orthorhombic CaBi2Te4 in Pnma, orthorhombic was studied in r²SCAN+rVV10, where its formation energy equals -0.66 eV/atom.